Computed values

We ran DFT-r2SCAN on trigonal Ti3NbGa2 in #164 and found that its crystal density is 6.46 g/cm³, its energy relative to competing phases is -21 meV atom⁻¹, its cohesive energy Ec is 4.83 eV per atom and its electronic DOS g(EF) is 0.73 per eV per atom. When cubic MgIr4Al3 in #229 is calculated with DFT-PBEsol, the crystal density is 13.40 g/cm³ and the electronic DOS g(EF) is 0.14 per eV per atom. We ran PBEsol with the coupling to phonons on rhombohedral NaLi4 in #166 and found that its Sommerfeld coefficient is 7.78 mJ/(mol K²). When ZnWN2 in P-6m2 is calculated with B3LYP, the net spin moment is 0.00 μB/atom. We ran r2SCAN+rVV10 on tetragonal K2HgTe2 in #139 and found that its heat of formation is -0.82 eV per atom. We ran DFT-PBEsol on hexagonal LiOsPt2 in #187 and found that its electrical resistivity due to phonon scattering at 300 K along the least resistive direction is 7.30 μΩ cm, its electrical resistivity anisotropy ratio (max/min) is 8.11, its ρph(77 K) from Ziman's resistivity formula is 1.83 μΩ cm, its relative temperature coefficient of the electron-phonon resistivity, d(ln ρ)/dT, at 300 K is 0.35 % per K, its Drude scattering time τ at 300 K is 11.3 fs and its plasma frequency (PBEsol) is 6.49 eV. When Na2SiN2 in Ibam is calculated with r2SCAN, of the electrons alone, at long wavelengths, the n is 1.852 and the n_max − n_min is 0.210. When Au2Zn in I4/mmm is calculated with r2SCAN, from the optical spectrum, the Drude plasma frequency is 8.76 eV. When pyrochlore aluminum trifluoride is calculated with DD-RSH-CAM, the theoretical band-gap energy is 16.17 eV. As measured, AlF3 (R-3c) has a band gap of 11.0 eV (approximate value). We ran DFT-r2SCAN on orthorhombic lithium orthogermanate (Li4GeO4) in #63 and found that its crystal density is 3.19 g/cm³, its energy relative to competing phases is -32 meV atom⁻¹ and its cohesive energy Ec is 4.54 eV per atom. When orthorhombic CsCuSnS3 in #17 is calculated with DFT-r2SCAN, the net spin moment is 0.00 μB/atom. When rhombohedral K3Au3Sb2 in #166 is calculated with r2SCAN+rVV10, the crystal density is 6.71 g/cm³, the energy relative to competing phases is -31 meV atom⁻¹ and the cohesive energy Ec is 2.98 eV per atom. We ran DFT-HSE06 on monoclinic Cu2ZrCl6 in #5 and found that its theoretical band-gap energy is 2.78 eV. We ran DFT-r2SCAN on rhombohedral SrAl2O(BO3)2 in #155 and found that its static k value is 5.3. When trigonal Sn2(BO3)Cl in #150 is calculated with DD-RSH-CAM with spin-orbit coupling, the theoretical Eg^dir − Eg (DD-RSH-CAM) is 0.18 eV. We ran r2SCAN+rVV10 on monoclinic nickel diarsenide (NiAs2) in #15 and found that its static k value is 29.0. When rhombohedral aluminium orthoborate (AlBO3) in #167 is calculated with DFT-HSE06, the theoretical minimum direct energy gap is 7.17 eV. When trigonal Th3C2As in #164 is calculated with r2SCAN, for the best-conducting or the mean polarisation (remark: above a zero of ε1 at 0.81 eV that is too damped to count), the ħω_p of the lowest plasmon (most conductive polarisation or polarisation average) is 13.84 eV. We ran DFT-r2SCAN on perovskite MgCoH3 and found that its theoretical minimum direct energy gap is 1.88 eV. We ran DFT-r2SCAN on tetragonal NbBr2F2 in #139 and found that its lowest plasma energy ħω_p over all polarisations is 0.30 eV, its flat-surface solar absorptance is 81 %, its localized surface plasmon resonance quality factor −ε1/ε2 at 633 nm is 0.00, its reflectivity R(λ = 633 nm) is 20 % and its luminous transmittance in daylight (10 nm film) is 78 %. We ran DFT-r2SCAN on YAgS2 in I41md and found that its ε∞ is 6.84, its wavenumber of the softest optical phonon is 7 cm^-1, its highest zone-centre vibrational frequency including the LO shift is 345 cm^-1 and its in-phase vibration frequency of Ag and its periodic replicas is 47 cm^-1. When tetragonal sodium tetrafluoroaurate(III) (NaAuF4) in #127 is calculated with DFT-PBEsol, the heat of formation is -1.71 eV per atom. We ran DFT-PBEsol on tetragonal LiLu2Pd3 in #123 and found that its heat of formation is -0.78 eV per atom. We ran r2SCAN+rVV10 on tetragonal NaTlBa2Te4 in #121 and found that its heat of formation is -1.30 eV per atom. We ran DFT-r2SCAN on orthorhombic LaAgNb4O12 in #26 and found that its heat of formation is -2.82 eV per atom. We ran r2SCAN+rVV10 on monoclinic Cs4CdP2 in #12 and found that its heat of formation is -0.41 eV per atom. When Na5PS4Cl2 in Amm2 is calculated with r2SCAN+rVV10, the maximum thickness-mode coupling k_t² for longitudinal bulk acoustic waves is 14.9 %, the highest longitudinal piezoelectric stress constant is 0.56 C/m2, the maximum effective transverse piezoelectric coefficient e31,f is 1.03 C/m2, the largest ratio of the squared effective piezoelectric coefficient e31,f to the absolute permittivity is 12.0 GPa, the piezoelectric d coefficient for hydrostatic loading is 6.3 pC/N and the minimum principal piezoelectric strain coefficient for a field along the polar axis is -15.8 pC/N. We ran DFT-HSE06 on orthorhombic Rb2Zn(N3)4 in #29 and found that its theoretical minimum direct energy gap is 5.27 eV. When Mg6Cu16Si7-type Nb6Ni16Ge7 is calculated with DFT-r2SCAN, the heat of formation is -0.38 eV per atom. We ran DFT-r2SCAN on hexagonal Pd3HgTlPb in #187 and found that its electrical resistivity due to phonon scattering at 300 K along the least resistive direction is 8.41 μΩ cm, its electrical resistivity anisotropy ratio (max/min) is 4.86, its Ziman resistivity ρe-ph at T = 77 K (r²SCAN) is 3.91 μΩ cm, its phonon-limited (1/ρ)(dρ/dT) at T = 300 K from r2SCAN is 0.342 % per K, its τ_Drude (300 K, r2SCAN) is 9.5 fs and its plasma energy ħω_p (r2SCAN) is 5.36 eV. We ran DFT-HSE06 on trigonal Rb2NaY(BO3)2 in #164 and found that its ε∞ is 2.75, its frequency of the lowest-lying optic mode at the zone centre is 79 cm^-1 and its highest zone-centre vibrational frequency including the LO shift is 1331 cm^-1. We ran r2SCAN+rVV10 on monoclinic Ba2(O2)F2 in #12 and found that its dn_avg/dP is 4.90 10⁻³ per GPa, its max. stress optical coefficient (SOC) is 7.4 per TPa, its maximum acousto-optical figure of merit n⁶p²/(ρv³) for longitudinal sound waves is 4.62 10⁻¹⁵ s³/kg and its highest value of the Brillouin figure n⁷p²/(ρv) is 108.7 10⁻⁹ m² s/kg.